{"compound": "amorphous Al₂O₃ surface at a coverage of 7.2 OH per nm²", "system": "C atom (bonded to 2 H, O and C; one of 4 alike) of intact adsorbed Hf(OEt)4, coverage 0.45 per nm²", "method": "r2SCAN ΔSCF on r2SCAN+rVV10 geometries", "remark": "not checked against measurements; one small patch, and a learned potential made the glass; the surface is metastable, as it has a lower form; a bond of the surface opens", "core-level C 1s binding-energy shift (relative to C bonded to 2 H, O and C in gaseous Hf(OEt)4) [eV]": -1.01, "initial-state part of the C 1s shift (relative to C bonded to 2 H, O and C in gaseous Hf(OEt)4) [eV]": -0.22, "final-state (screening) part of the C 1s shift (relative to C bonded to 2 H, O and C in gaseous Hf(OEt)4) [eV]": -0.79}
{"compound": "Bi-doped Σ7(111) twist grain boundary in fcc Cu", "system": "one solute atom per 1.16 nm²", "method": "RPBE", "remark": "only its sign in r2SCAN was checked against measurements", "free-surface minus interface segregation energy per solute atom (Rice-Wang, negative = embrittling), with the most stable site on either fracture surface [eV]": -1.78}